Simulation summary

Task: estimate the HSE06 at r²SCAN's lattice result for Zn on Si's site next to interstitial O in diamond cubic Si (space group Fd-3m) (charge 0, C2v symmetry).
Answer: mean bond length d_O–Si from the defect O to its 2 nearest Si atoms (64-atom host supercell, 1×1×1 k-mesh) 1.722 Å

Task: estimate the HSE06 at r²SCAN's lattice result for a nearest-neighbor O(C)–Si(C) pair in 4H-carborundum (space group P63mc) (4H, q = 0, C1 defect symmetry).
Answer: average distance between the defect O atom and 2 neighboring Si atoms 1.665 Å

Q: What does r²SCAN give for a nearest-neighbor O(N)–P(Si) pair in β-trisilicon tetranitride (C1-symmetric defect with net charge -2)?
A: The average distance between the defect O atom and 2 neighboring Si atoms is 1.633 Å and the net μ_spin is 0 Bohr magnetons.